Simulation summary

| Crystal | Space group | System | Method | Remark | Smallest-magnitude principal component of the indium-115 hyperfine interaction [MHz] | ¹¹⁵In A-tensor principal component (middle in magnitude) [MHz] | Largest-magnitude principal value of the ¹¹⁵In hyperfine tensor [MHz] |
|---|---|---|---|---|---|---|---|
| bixbyite indium sesquioxide | Ia-3 | point defect N_i, charge +1, spin 1, about C1 symmetry, nucleus: In with 5 O at 2.08 to 2.20 Å and 1 N at 2.25 Å, 2.25 Å from the atom with the most spin | HSE06 | the isotropic part lacks core polarization | 6.94 | 7.93 | 39.8 |
| InGaZnO4 (indium gallium zinc oxide) | P2/m | point defect Se_O, Ga and Zn ordered in rows, charge +3, spin 1/2, on the O site with 1 Ga and 3 In at a mean 2.15 Å, about C1 symmetry, nucleus: In with 5 O at 2.08 to 2.25 Å and 1 Se at 2.89 Å, 2.89 Å from the atom with the most spin | HSE06 | this charge is never the stable one; the isotropic part lacks core polarization | 22.1 | 22.7 | 30.7 |
| InP (indium(III) phosphide) | - | point defect V_In, charge -2, spin 1/2, about C3v symmetry, nucleus: In with 4 P at 2.53 to 2.60 Å, 6.37 Å from the atom with the most spin, mean of 3 alike | HSE06 | the isotropic part lacks core polarization | 25.3 | 25.6 | 34.4 |